Computed values

Q: What does RPBE//rev-vdW-DF2 give for the reaction Si3H8* + I* → SiH3SiH2SiH2* + HI* on Si/Ti-terminated Ti5Si3(0001) (remark: not checked against measurements; the program warned about an electronic state; an adsorbate has partly split)?
A: The reaction energy (each species adsorbed separately) is 1.79 eV.

Task: estimate the GGA-PBEsol result for the band of the symmetric C-H stretch of CH3 bonded to Si (3 modes per cell) at the reacting site after the step O-H* + SiMe3(NMe2) → O-SiMe3* + HNMe2 on α-quartz SiO2(10-10) with 7.6 vicinal silanols per nm² (1.3 nm² cell) (remark: such values missed their lab check in r2SCAN+rVV10; the product may have lower forms).
Answer: harmonic wavenumber (intensity-weighted mean) 2954 cm-1

Q: What does HSE give for a dangling bond of Ge3≡Ge• type near the Ge(001)/GeO2 interface (1.5 Å into the Ge from interface 2, total charge 0, reaction: Ge• + H2O → Ge-OH + H) (remark: one path at one site in one model; the end is hardly a minimum; not checked against measurements)?
A: The reaction energy (final less initial state) is 1.68 eV.

Q: What does a mean-field microkinetic model on r²SCAN+rVV10//rev-vdW-DF2 (worse than guessing on published processes) give for thermal ALD of NiAl on Al/Ni-terminated NiAl(110) from Ni(iPr-amd)2, then Al(C2H5)3 (doses: 10 Pa for 2 s then 100 Pa for 10 s, with 5 s purges, iPr-amd: N,N'-diisopropylacetamidinate) (remark: this model missed its lab check; the precursor already loosens a ligand as it lands; the model has no sink for the precursor's carbon, so any that stays limits growth; no growth of NiAl, with solid AlN favoured; that may be false, as this functional puts deposition too far uphill; not yet steady)?
A: The net Al growth per cycle (400 °C) is 0.24 atoms/nm² and the net Ni growth per cycle (400 °C) is 0.00 atoms/nm².

Q: What does GGA-PBEsol give for the [001] step on the (110) surface of rhodium metal (Rh) (#225) (stepped (650) face without reconstruction, monolayer steps, 14.7 Å terrace width, 9-coordinate Rh atom counting bonds up to 3.20 Å)?
A: The outward displacement from the bulk site (normal to the vicinal surface) is -0.04 Å, the mean change in its bond lengths from the bulk is -0.9 % and the centre of its occupied d states (relative to the Fermi level) is -2.63 eV.

Q: What does HSE give for a complex of yttrium at the zirconium position and yttrium at the zirconium position in monoclinic zirconium dioxide (charge -1, spin 1/2, about C1 symmetry, nucleus: Y with 7 O at 2.18 to 2.34 Å, part of the defect, 2.34 Å from the atom with the most spin) (remark: this charge is never the stable one)?
A: The net spin on the atom (in its Voronoi cell) is -0.006 electrons, the net s spin on the atom (in its PAW sphere) is -0.001 electrons, the net p spin on the atom (in its PAW sphere) is -0.004 electrons and the net d spin on the atom (in its PAW sphere) is -0.008 electrons.

Task: estimate the LAK on r²SCAN geometries result for α-Ga2O3 (R-3c) with Hf on 3.12% of the Ga sites (1.3×10²¹ cm⁻³) (periodic array of neutral dopants, at the undoped r2SCAN lattice, no spin-orbit coupling) (remark: the same calculation in HSE06 missed its lab check).
Answer: calculated change in the band gap on doping (between the host-like band edges) 0.110 eV

Q: What does r²SCAN give for gallium at the silicon position in nickel monosilicide (NiSi) (#62) (MnP-type, supercell with 96 lattice sites)?
A: The highest principal value of the elastic dipole tensor is 3.3 eV.

Task: estimate the rev-vdW-DF2 result for atomic I adsorbed on Si-terminated MnP-type RhSi(011) (axes b < a < c) precovered with 4.4 CH2CHCH2 per nm² (in-plane cell area 1.58 nm²).
Answer: net Bader charge on the adsorbate -0.16 e, work function change on adsorption -0.09 eV and highest harmonic wavenumber of the adsorbate 129 cm-1

Q: What does RPBE give for Zn_2/β-Mo2N(001) (bare surface) (unreacted adsorbed state) (remark: the same calculation in r2SCAN+rVV10 missed its lab check)?
A: The energy of the heaped or upright form less the flat-lying form is 0.27 eV.

Task: estimate the GGA-PBEsol result for a single O atom inserted into amorphous VN (begun with parallel moments, in one cell, at the most stable site, with nearby atoms V 1.94, V 1.99, V 2.07, V 2.29 Å away, without zero-point energy) (remark: not checked against measurements; the magnetic state may change with the impurity at a site; the glass itself settled at a site, which makes this unsure; a most stable site has a host atom moved to another place, and a lower one may have been missed; a learned potential made the glass).
Answer: solution energy at the most stable site (per atom, from triplet O2 gas) -3.69 eV

Task: estimate the transition-state theory with Eckart tunneling on PW6B95-D3(BJ)//ωB97X-D3(BJ) result for the gas-phase protolysis RuCp2 + CH3CH2OH → Ru(CH3CH2O)Cp + CpH (remark: the same calculation in ωB97M-V missed its lab check on rates).
Answer: log10 of the rate constant in cm³ molecule⁻¹ s⁻¹ (100 °C, high-pressure limit) -43.2, log10 of the rate constant in cm³ molecule⁻¹ s⁻¹ (200 °C, high-pressure limit) -36.9, log10 of the rate constant in cm³ molecule⁻¹ s⁻¹ (300 °C, high-pressure limit) -32.8 and log10 of the rate constant in cm³ molecule⁻¹ s⁻¹ (400 °C, high-pressure limit) -30.0

Task: estimate the r²SCAN result for an O atom (bonded to 4 Ga; 2.57 Å from the defect) at interstitial H (charge -1; as H on metal; nearest metals Ga at 1.6 Å, Ga at 2.8 Å, Ga at 2.9 Å, Ga at 3.0 Å and Ga at 3.2 Å) in glassy Ga2O3 (remark: such values missed their lab check; a learned potential made the glass; usually not the lowest form at this charge).
Answer: quadrupole coupling C_Q of ¹⁷O 3.25 MHz and field-gradient asymmetry η 0.20

Q: What does r²SCAN-D4/SMD//B3LYP-D4 give for Si–O bond cleavage in Si(OH)F2-OSi(OH)3 (SiO2 cluster model) by OH⁻ and N(CH3)4⁺ in aqueous solution (1 M pre-complexed etchant, +3 explicit H2O, associative route) (remark: this method missed its lab check)?
A: The Gibbs energy barrier at 25 °C (largest rise from the reactants or any minimum reached first) is 64.9 kJ/mol and the log10 of the Eyring rate per bond in s⁻¹ (25 °C, 1 mol/L of preassociated etchant) is 1.4.

Task: estimate the transition-state theory with Eckart tunneling on PW6B95-D3(BJ)//ωB97X-D3(BJ) result for the reaction of Ta(CH3)3Cl2 with HBr to form Ta(CH3)2BrCl2 and CH4 in the gas phase (remark: the same calculation in ωB97M-V missed its lab check on rates).
Answer: log10 of the rate constant in cm³ molecule⁻¹ s⁻¹ (100 °C, high-pressure limit) -17.7, log10 of the rate constant in cm³ molecule⁻¹ s⁻¹ (200 °C, high-pressure limit) -16.8, log10 of the rate constant in cm³ molecule⁻¹ s⁻¹ (300 °C, high-pressure limit) -16.2 and log10 of the rate constant in cm³ molecule⁻¹ s⁻¹ (400 °C, high-pressure limit) -15.7

Task: estimate the r²SCAN+rVV10 result for the band of the antisymmetric Hf-N stretch of N bonded to two C and Hf (mixed with the rock of CH3 bonded to N; symmetric N-C stretch of CH3 bonded to N; 2 modes per cell) at the reacting site after the step O-H* + Hf(NMe2)4 → O-Hf(NMe2)3* + HNMe2 on β-Si3N4(0001) with 6.0 OH and 6.0 NH per nm² (1.5 nm² cell) (remark: such values missed their lab check in r2SCAN+rVV10; the product may have lower forms).
Answer: harmonic wavenumber (intensity-weighted mean) 542 cm-1 and harmonic wavenumber with D in place of H 482 cm-1